Calculated properties

## NiMn3Hf2 (No. 166)
DFT (r2SCAN) results
Bader volume averaged over Hf sites: 15.8 Å³
Bader volume averaged over Mn sites: 15.0 Å³
Bader volume averaged over Ni sites: 16.2 Å³

## Ni2YLaP2 (No. 164)
DFT (r2SCAN) results
Bader volume averaged over La sites: 20.9 Å³
Bader volume averaged over Y sites: 14.4 Å³
Bader volume averaged over Ni sites: 15.1 Å³
Bader volume averaged over P sites: 21.1 Å³

## LaPtAl (Pnma)
DFT (r2SCAN) results
Bader volume averaged over La sites: 21.6 Å³
Bader volume averaged over Pt sites: 32.5 Å³
Bader volume averaged over Al sites: 11.2 Å³

## Cs3P6N11 (No. 213)
DFT (r2SCAN) results
Bader volume averaged over Cs sites: 34.8 Å³
Bader volume averaged over P sites: 3.4 Å³
Bader volume averaged over N sites: 16.4 Å³

## Au6Pd5Mn (No. 65)
DFT (r2SCAN) results
Bader volume averaged over Mn sites: 10.8 Å³
Bader volume averaged over Pd sites: 15.4 Å³
Bader volume averaged over Au sites: 17.7 Å³

## Ag3Pd2Sr (No. 191)
DFT (r2SCAN) results
Bader volume averaged over Sr sites: 19.2 Å³
Bader volume averaged over Pd sites: 20.4 Å³
Bader volume averaged over Ag sites: 20.4 Å³

## MnZnCsCl5 (No. 15)
r²SCAN+U+rVV10 results
Bader volume averaged over Cs sites: 36.4 Å³
Bader volume averaged over Zn sites: 12.6 Å³
Bader volume averaged over Mn sites: 11.8 Å³
Bader volume averaged over Cl sites: 31.9 Å³

## SrBi2F8 (C2/m)
DFT (r2SCAN) results
Bader volume averaged over Sr sites: 16.9 Å³
Bader volume averaged over Bi sites: 15.9 Å³
Bader volume averaged over F sites: 13.6 Å³

## RuKBr6 (No. 216)
r²SCAN+rVV10 results
Bader volume averaged over K sites: 22.2 Å³
Bader volume averaged over Ru sites: 13.5 Å³
Bader volume averaged over Br sites: 35.3 Å³

## Al3Au4MgY2 (No. 115)
DFT (r2SCAN) results
Bader volume averaged over Y sites: 16.9 Å³
Bader volume averaged over Mg sites: 5.9 Å³
Bader volume averaged over Au sites: 33.2 Å³
Bader volume averaged over Al sites: 9.1 Å³

## In5TlCl6 (No. 12)
r²SCAN+rVV10 results
Bader volume averaged over Tl sites: 33.1 Å³
Bader volume averaged over In sites: 28.5 Å³
Bader volume averaged over Cl sites: 30.8 Å³

## NbF5 (Pmc21)
r²SCAN+rVV10 results
Bader volume averaged over Nb sites: 8.8 Å³
Bader volume averaged over F sites: 15.7 Å³

## MgIr (C2/m)
DFT (r2SCAN) results
Bader volume averaged over Mg sites: 5.3 Å³
Bader volume averaged over Ir sites: 25.4 Å³

## GaZn3La (No. 107)
DFT (r2SCAN) results
Bader volume averaged over La sites: 23.0 Å³
Bader volume averaged over Zn sites: 17.9 Å³
Bader volume averaged over Ga sites: 20.5 Å³

## C6H12CuN4OS2 (Cc)
r²SCAN+rVV10 results
Bader volume averaged over Cu sites: 10.5 Å³
Bader volume averaged over C sites: 8.9 Å³
Bader volume averaged over O sites: 16.3 Å³
Bader volume averaged over N sites: 15.3 Å³
Bader volume averaged over H sites: 5.6 Å³
Bader volume averaged over S sites: 31.3 Å³

## Ga7Zn5Ca (No. 44)
DFT (r2SCAN) results
Bader volume averaged over Ca sites: 14.3 Å³
Bader volume averaged over Zn sites: 15.4 Å³
Bader volume averaged over Ga sites: 18.7 Å³